Calculated properties

- low-density non-crystalline InGaZnO4 (mass density 5.53 g/cm³), Ga atom (neighbours O at 1.84, 1.86, 1.90 and 1.92 Å; nearest metal In at 3.04 Å; 5.0 Å from the defect) at an O vacancy (charge +1; the missing O was bonded to 1 In, 1 Ga and 1 Zn; nearest metals In at 2.3 Å, Zn at 2.3 Å, Ga at 2.6 Å, Zn at 3.2 Å and Zn at 3.4 Å): r2SCAN meta-GGA (remark: a learned potential made the glass; it may ionize in a larger cell) l = 0 component of the spin population in the atom's PAW augmentation sphere 0.004 electrons, p-orbital spin population in the atom's PAW sphere 0.002 electrons, l = 2 spin population in the atom's PAW augmentation sphere 0.000 electrons
- copper (Fm-3m), adsorbed H* on the (111) facet, unreconstructed, with the B step (close-packed, with a triangular microfacet), on the vicinal (332) surface with terraces 11.7 Å wide, one H per 7.6 Å of step, with H at the step, in an hcp hollow, bonded to 1 Cu of the step's edge and 2 Cu of the terrace: DFT (PBEsol) height h above the ideal (unrelaxed) step edge 0.93 Å, lateral offset from the unrelaxed step edge toward the lower terrace -1.48 Å, shortest H-Cu interatomic distance 1.73 Å
- (-121) twin boundary in monoclinic ZrO2: r2SCAN meta-GGA (remark: from thin grains and few k-points, so it can be tenths of an eV off; the two grains' band edges are offset, which narrows the gap; a lower structure may exist) theoretical band gap 3.89 eV
- the gas-phase dissociative electron attachment e⁻ + Ti(NH2)(NMe2)2 → Ti(NH2)(NMe2) + NMe2⁻: PBE0-D3(BJ)//ωB97X-D3(BJ) (remark: not checked against measurements; a structure keeps a stray imaginary mode) thermodynamic threshold (T = 0 K) 3.05 eV
- oxygen-vacancy–sulfur complex near the interface of an amorphous SiO2 film on amorphous InGaZnO4, 0.8 Å into the amorphous InGaZnO4 from interface 1: HSE06 hybrid DFT (remark: one site in one model; shallow levels aren't counted; includes a wider rearrangement of the stack) equilibrium charge state for E_F = E_VBM of a-InGaZnO4 4 e, stable charge state with the Fermi level at the conduction band minimum of a-InGaZnO4 0.00 e
- clean platinum (111) surface, tetrakis(dimethylamido)hafnium adsorbed on a full inhibitor layer of bis(dimethylamino)dimethylsilane (bound by SiMe2(NMe2)2 → SiC6H17N2* + ½ H2; 1.2 per nm²), less one molecule per cell,, 1.67 nm² cell: transition-state theory on rev-vdW-DF2//r2SCAN+rVV10 (remark: not checked against measurements; with estimated vibrations) Arrhenius E_a for molecular desorption at 250 °C 2.66 eV, lg(k_des/s⁻¹), molecular desorption, T = 150 °C -8.8, lg(k_des/s⁻¹), molecular desorption, T = 250 °C -2.7, lg(k_des/s⁻¹), molecular desorption, T = 350 °C 1.4
- alpha-aluminum oxide, gallium substitutional on aluminum, charge -1, spin 1/2, about C3 symmetry: HSE06 hybrid DFT (remark: this charge is never the stable one) sum of Al atomic spin populations 0.03 electrons, sum of Ga atomic spin populations 0.44 electrons, sum of O atomic spin populations 0.53 electrons
- an extra Mo atom in amorphous Ta2O5, charge +1, Fermi level at mid-gap, mean over cells' lowest sites: r2SCAN+rVV10 on r2SCAN geometries (remark: not checked against measurements; a learned potential made the glass) solution energy with respect to elemental bulk Mo 0.96 eV, solution energy relative to an isolated Mo atom -5.03 eV
- Si-terminated tetragonal MoSi2(112) with Rh substituted for one first-layer Si atom, Rh relaxes off the site: BEEF-vdW on rescaled rev-vdW-DF2 geometries (remark: the same calculation in rev-vdW-DF2 missed its lab check on pure metals) E_f(Rh_Si) with respect to solid Rh and Si 0.57 eV, E_seg (vs. equivalent site 4.4 Å deep, negative when this site is preferred) -1.80 eV
- bare W(110), reaction Si(OH)(OtBu)3 → Si(OtBu)3* + OH* (Si(OH)(OtBu)3 = tris(tert-butoxy)(hydroxy)silane), 1.13 nm² cell: optB88-vdW//r2SCAN+rVV10 (remark: r2SCAN+rVV10 missed its lab check on barriers; crowded by its periodic images; the adsorbed molecule has a nearly broken bond; the saddle may be that of another motion) activation barrier from the adsorbed state 0.03 eV
- a vacancy of Ta in amorphous TaN, mean over sites: PBEsol on r2SCAN geometries (remark: not checked against measurements; a learned potential made the glass; sites were chosen for an easy hop of the host's atom) migration barrier for a neighbouring Ta atom jumping into the vacancy 1.62 eV
- gaseous HF⁺, doublet, cation of: hydrogen fluoride: ωB97X-D3(BJ) stockholder (Hirshfeld) charge on F 0.55 e, stockholder (Hirshfeld) charge on H 0.45 e, unpaired spin population on fluorine from Hirshfeld analysis 0.98, unpaired spin population on hydrogen from Hirshfeld analysis 0.02
- bare TiN(100) vs. a-SiO2, σ(OH) = 4.1 nm⁻², initial uptake of bis(cyclopentadienyl)dihydridomolybdenum after the inhibitor acetylacetone (enol) (100 Pa; a full layer wherever it stays), precursor at 10 Pa: transition-state theory on rev-vdW-DF2//r2SCAN+rVV10 (no better than guessing on published processes) (remark: this method missed its lab check on sticking probabilities; first steps on ideal surfaces, not a film's selectivity; one patch of a glass that a learned potential made; the limits are for a further step that takes 1 s or no time; the slab has a lower form; this approach missed its lab check on selectivity; uptake on SiO2 may be too high; uptake on TiN(100) may be too low) lower bound on log₁₀(r_TiN(100)/r_SiO2) at 150 °C -58.9, lower bound on log₁₀(r_TiN(100)/r_SiO2) at 250 °C -47.7, log10 of the TiN(100)/SiO2 uptake rate ratio, upper limit, at 150 °C -55.9, log10 of the TiN(100)/SiO2 uptake rate ratio, upper limit, at 250 °C -45.3
- rutile titanium dioxide, gallium substitutional on titanium, charge 0, spin 1/2, about C1 symmetry, nucleus: Ti with 6 O at 1.91 to 2.02 Å, 4.57 Å from the atom with the most spin: HSE06 hybrid DFT smallest-magnitude principal value of the ⁴⁷Ti hyperfine tensor -0.14 MHz, principal titanium-47 hyperfine parameter of intermediate magnitude -0.15 MHz, ⁴⁷Ti principal hyperfine coupling constant (largest in magnitude) -0.56 MHz, core-polarization contribution to the ⁴⁷Ti isotropic hyperfine coupling -0.01 MHz
- single gas-phase pair of neutral Cu and Mo atoms, lowest electronic state found, the interaction energy over the bare nuclei's repulsion: scalar-relativistic r2SCAN (remark: not checked against measurements) screening function at an interatomic distance of 2.2 Å -0.000175
- In(CH3N5)(OH)2(H2O)3⁺ (aq), distorted octahedral, singlet, ligand bound by 1 ring N, protonated at ring N; ligand, in any protonation state: 5-aminotetrazolate: ωB97M-V/SMD//B3LYP-D4 with no outer waters Wiberg bond index (WBI) for In–N(ligand ring) 0.35, In–OH Wiberg bond index (min) 0.51, WBI_max(In–OH) 0.58, lowest In–OH2 Wiberg bond index 0.24, largest In–O(water) Wiberg bond index 0.25
- vitreous Si2N2O, reaction Si-N + H2O → Si-OH + H-N of one molecule with one Si-N bond, mean over 3 typical bonds: r2SCAN on r2SCAN+rVV10 geometries (remark: the same calculation in r2SCAN+rVV10 missed its lab check on reaction energies; a learned potential made the glass; at some sites the attacked bond doesn't fully break) overall reaction energy from the free gas molecule and guest-free glass to the product (negative if downhill) 1.07 eV
- CH3CHC(O)CHCHCHCH* + O* -> CH3CHC(O)CHCHCHC* + OH* on Ir (111): harmonic transition-state theory on optB88-vdW//rev-vdW-DF2 (remark: the same calculation in rev-vdW-DF2 missed its lab check on barriers) log10 of the forward rate constant in s⁻¹ at 200 °C, per site at unit coverages -0.5, log10 of the forward rate constant in s⁻¹ at 300 °C, per site at unit coverages 2.0, log10 of the forward rate constant in s⁻¹ at 400 °C, per site at unit coverages 3.8, log10 of the reverse rate constant in s⁻¹ at 300 °C, per site at unit coverages 3.9
- cubic CsAuCl3, r2SCAN structure: r2SCAN + spin-orbit coupling + Boltzmann transport with a constant relaxation time (remark: the same calculation in r2SCAN missed its lab check on Hall coefficients for a constant mean free path; without dispersion, so weakly bound layers or chains may lie too far apart) ordinary R_H at 295 K (low-field limit, negative if electron-like) 5.85 ×10⁻¹⁰ m³/C
- transition state for the oxidative addition reaction RhCl(PF3) + SiH2Cl2 → Rh(SiH2Cl)Cl2(PF3) in the gas phase, singlet path, step 2 of 2: ωB97X-D3(BJ) Si-Cl internuclear distance for the bond broken in going from reactants to products 2.47 Å, Si–Cl Mayer BO (bond cleaved in the reaction) 0.46, Rh-Si internuclear distance for the bond formed in going from reactants to products 2.27 Å, Mayer bond order of the Rh–Si bond formed in the reaction 0.88, Rh-Cl internuclear distance for the bond formed in going from reactants to products 2.33 Å, Mayer bond order of the Rh–Cl bond formed in the reaction 0.72
- β-Si3N4(0001) with 6.0 NH2/nm² and 6.0 NH/nm², band of the symmetric N-H stretch of NH2 bonded to Si (one mode per cell) at the reacting site before the step N-MoF5* + N2H4 → N-MoF4(NHNH2)* + HF (earlier: MoF6 binds at N-H and loses F as HF; one surface proton had also moved), 1.5 nm² cell: r2SCAN+rVV10 (remark: such values missed their lab check in r2SCAN+rVV10) harmonic frequency 3504 cm-1, anharmonic wavenumber estimated from a Morse potential 3347 cm-1, vibrational wavenumber in the harmonic approximation with hydrogen exchanged for deuterium 2534 cm-1
- TaNi2TeSe (Pnma), r2SCAN structure, axes b < a < c: DFT (PBEsol) (remark: without dispersion, so weakly bound layers or chains may lie too far apart) average Fermi velocity 3.24 ×10⁵ m/s
- gas-phase reaction [NbI5]2 → 2 NbI5: ωB97M-V//PBE0-D3(BJ) (remark: not checked against measurements) dissociation enthalpy at 298 K 63.7 kJ/mol, reaction free energy at 298 K and 1 bar 3 kJ/mol, reaction free energy at 500 K and 1 bar -43 kJ/mol, reaction free energy at 700 K and 1 bar -89 kJ/mol
- parallel-stacked bilayer MoS2 along the AbA BcB → AbA CaC sliding path, under a vertical pressure of 4 GPa, sites lettered from the bottom, anions in capitals: rev-vdW-DF2 (remark: not checked against measurements) lattice constant (fixed at the monolayer value) 3.163 Å, change in the vacuum-to-vacuum electric potential difference, top minus bottom 224.3 mV, 2D switchable OOP polarization (half the absolute change in dipole moment per area) 0.993 pC/m, 2D stiffness coefficient C11 of a single layer 137.9 N/m, 2D stiffness coefficient C12 of a single layer 32.2 N/m
- gaseous FeCpCl(CO)2, name: dicarbonylchloro(cyclopentadienyl)iron: ωB97X-D3(BJ) Cl–Fe–Ct angle (Ct = cyclopentadienyl centroid) 124 degrees
- single He atom on freestanding pristine hexagonal 2L-SiO2, at the transition state for passing through: r2SCAN+rVV10 theoretical HOMO–LUMO gap at the Γ point in a periodic sheet of 84 atoms 6.13 eV
- OH/H-terminated Si(100)-(2×1) (one of each per dimer, all OH on the same side of the dimer row), Mo(CO)6 adsorbed, 1.18 nm² cell: rev-vdW-DF2//r2SCAN+rVV10 (remark: not checked against measurements) molecular adsorption energy, E(surface + molecule) − E(surface) − E(molecule) -0.41 eV
- amorphous SiO2 with 4.1 OH per nm², reaction [C4H12NSi]* + Mo(CO)6 → [C4H12NSi]Mo(CO)5* + CO at a full inhibitor layer of bis(dimethylamino)dimethylsilane (bound by SiMe2(NMe2)2 + H* → SiC4H12N* + C2H7N; 2.1 per nm²), 1.45 nm² cell: r2SCAN+rVV10 (remark: one patch of a glass that a learned potential made; the slab has a lower form) transition-state Mo–N distance (reacting atoms) 3.00 Å, transition-state Mo–C distance (reacting atoms) 2.82 Å
- Rh (Fm-3m), free-standing 1.21 nm thick (110) film, 9 atomic layers: PBEsol + non-self-consistent spin-orbit coupling on rescaled r2SCAN geometries (remark: functionals differ widely on its moments) g(E_F), electronic density of states per atom at the Fermi level 1.58 states/(eV atom)
- rutile TiO2 with 1 Sr for Ti and 2 interstitial H in 16 formula units, lowest arrangement found, stress-free, space group P1, the ideal rutile cell's axes a ≤ b: DFT-LDA (remark: not checked against measurements; the rutile cell can't hold a distortion that may lower it) lattice parameter a 4.518 Å, cell parameter along the b axis 4.679 Å, cell length c 2.979 Å, volume per formula unit 31.48 Å^3, max(abs(α − 90°), abs(β − 90°), abs(γ − 90°)) 1.5 degrees
- InP (F-43m), N on P's site at the intrinsic stacking fault on (111), charge 0: r2SCAN (VASP) net atomic charge of N from Bader analysis, site nearest the fault plane -1.3 e, distance from N on the site closest to the fault plane to its nearest In neighbor 2.266 Å, off-center displacement of N at the site closest to the fault plane 0.00 Å, Bader charge of N far from the fault -1.3 e, shortest N–In bond length far from the fault 2.265 Å, N off-site displacement (far from the fault plane) 0.00 Å
- gaseous CrI2, name: chromium diiodide: ωB97M-V//ωB97X-D3(BJ) (remark: not checked against measurements) IP_ad (cation rearranges during geometry optimization) 8.94 eV, EA_adiab 3.04 eV